Simulation summary

PET-OMat-S (machine-learned potential) run on Li6CoSn2 (P-62m) finished: frequency of the lowest Γ-point optical mode (negative values denote imaginary frequencies) = -28.68 cm^-1
PET-OMat-S (machine-learned potential) run on rhombohedral ordered Sn0.1Si0.9 (No. 160) finished: frequency of the lowest Γ-point optical mode (negative values denote imaginary frequencies) = 55.33 cm^-1
r2SCAN meta-GGA run on TaWSi4 (Cmmm), -2.25% uniaxial strain along [001] finished: frequency of the lowest Γ-point optical mode (negative values denote imaginary frequencies) = 151.3 cm^-1
SevenNet-0 (machine-learned potential) run on cubic Hf2SrPbO6 (No. 225) finished: frequency of the lowest Γ-point optical mode (negative values denote imaginary frequencies) = -158.5 cm^-1
revPBE run on orthorhombic WO3 (No. 63), -3% axial strain in the [100] direction finished: frequency of the lowest Γ-point optical mode (negative values denote imaginary frequencies) = -58.22 cm^-1
MACE-MPA-0 (machine-learned potential) run on AlGa (P4/mmm), at 8 GPa finished: frequency of the lowest Γ-point optical mode (negative values denote imaginary frequencies) = 171.4 cm^-1
PBE+D3(BJ) run on monoclinic BiSbSe3 (No. 12) finished: frequency of the lowest Γ-point optical mode (negative values denote imaginary frequencies) = 43.43 cm^-1
PBEsol+D3 run on orthorhombic BPS4 (No. 23), ε_biax = +2.4% in the (001) plane finished: frequency of the lowest Γ-point optical mode (negative values denote imaginary frequencies) = 92.26 cm^-1
PET-MAD-S 1.6 (machine-learned potential) run on CuAu-ordered In0.5Ga0.5P (No. 115) finished: frequency of the lowest Γ-point optical mode (negative values denote imaginary frequencies) = 85.33 cm^-1
DFT (PBE) run on tetragonal Ga2Co (No. 123) finished: frequency of the lowest Γ-point optical mode (negative values denote imaginary frequencies) = 108.4 cm^-1
DFT (PBEsol) run on trigonal Be2ZnN2 (No. 164) finished: frequency of the lowest Γ-point optical mode (negative values denote imaginary frequencies) = 118.5 cm^-1, mean electronic dielectric constant ε_∞ = 6.033, mean long-wavelength refractive index = 2.456, Δn (n_e − n_o) = 0.248
SevenNet-0 (machine-learned potential) run on Al4P2AsSb (Pmm2), +3% uniaxial strain along [001], other dimensions held finished: frequency of the lowest Γ-point optical mode (negative values denote imaginary frequencies) = 74.92 cm^-1
PET-MAD-S 1.6 (machine-learned potential) run on SiO2 (P6422), +1.6% biaxial strain in the (0001) plane, other dimensions held finished: frequency of the lowest Γ-point optical mode (negative values denote imaginary frequencies) = 41.11 cm^-1
PW91 run on rocksalt TiN, +2% [001] uniaxial strain, lateral dimensions fixed finished: frequency of the lowest Γ-point optical mode (negative values denote imaginary frequencies) = 446.2 cm^-1
RPBE run on trigonal ordered Sn0.5Ge0.25Si0.25 (No. 156), external pressure of 3 GPa finished: frequency of the lowest Γ-point optical mode (negative values denote imaginary frequencies) = 38.63 cm^-1
DFT (PBE) run on rhombohedral ordered Cs0.5Na0.5PbF3 (No. 146) (remark: doubtful) finished: frequency of the lowest Γ-point optical mode (negative values denote imaginary frequencies) = 49.20 cm^-1
PET-OMat-S (machine-learned potential) run on tetragonal PbCd7 (No. 123) finished: frequency of the lowest Γ-point optical mode (negative values denote imaginary frequencies) = 24.96 cm^-1
SevenNet-l3i5+D3(BJ) (machine-learned potential) run on Ge3As4 (I-43d), +1.6% biaxial strain in the (001) plane finished: frequency of the lowest Γ-point optical mode (negative values denote imaginary frequencies) = 19.10 cm^-1
SevenNet-l3i5 (machine-learned potential) run on tetragonal CrV4N5 (No. 87) finished: frequency of the lowest Γ-point optical mode (negative values denote imaginary frequencies) = -88.87 cm^-1
PET-OMAD-S (machine-learned potential) run on monoclinic ordered Ba0.5Ca0.5Mg2As2 (No. 10) finished: frequency of the lowest Γ-point optical mode (negative values denote imaginary frequencies) = 82.29 cm^-1
DFT (PBEsol) run on Pb2HfZrO6 (P4/mmm), at 6 GPa finished: frequency of the lowest Γ-point optical mode (negative values denote imaginary frequencies) = -128.4 cm^-1
PET-MAD-S 1.6 (machine-learned potential) run on monoclinic TaSi5C2Ge4 (No. 6) finished: frequency of the lowest Γ-point optical mode (negative values denote imaginary frequencies) = 64.42 cm^-1
CHGNet 0.3.0 (machine-learned potential) run on NiAs-type RhBi (P63/mmc) finished: frequency of the lowest Γ-point optical mode (negative values denote imaginary frequencies) = 45.62 cm^-1
SevenNet-0 (machine-learned potential) run on LiRuIn2 (Fm-3m), +4.5% biaxial strain in the (110) plane finished: frequency of the lowest Γ-point optical mode (negative values denote imaginary frequencies) = 21.45 cm^-1
WC run on rhombohedral Cd2AsCl (No. 160), +2.4% (0001) biaxial strain, out-of-plane dimension fixed finished: frequency of the lowest Γ-point optical mode (negative values denote imaginary frequencies) = 18.59 cm^-1
DFT (PBEsol) run on InGaPAs (P3m1), -2.4% biaxial strain in the (0001) plane finished: frequency of the lowest Γ-point optical mode (negative values denote imaginary frequencies) = 47.20 cm^-1
DFT (PBE) run on MoS2, 2D sheet finished: frequency of the lowest Γ-point optical mode (negative values denote imaginary frequencies) = 275.2 cm^-1
DFT (PBEsol) run on rhombohedral Bi3Sb (No. 160), ε_biax = +1.5% in the (0001) plane finished: frequency of the lowest Γ-point optical mode (negative values denote imaginary frequencies) = 48.48 cm^-1
SevenNet-0 (machine-learned potential) run on tetragonal NbSnSr2O6 (No. 123) finished: frequency of the lowest Γ-point optical mode (negative values denote imaginary frequencies) = 36.71 cm^-1
DFT (PBEsol) run on ordered AlTe0.25Se0.5S0.25, 2D sheet, +4% in-plane uniaxial strain perpendicular to the shortest lattice vector finished: frequency of the lowest Γ-point optical mode (negative values denote imaginary frequencies) = 55.57 cm^-1
PET-OMat-S (machine-learned potential) run on trigonal HgCd5Te6 (No. 156) finished: frequency of the lowest Γ-point optical mode (negative values denote imaginary frequencies) = 16.60 cm^-1
PET-OMat-S (machine-learned potential) run on ZrVSi2 (Pmn21) finished: frequency of the lowest Γ-point optical mode (negative values denote imaginary frequencies) = 161.0 cm^-1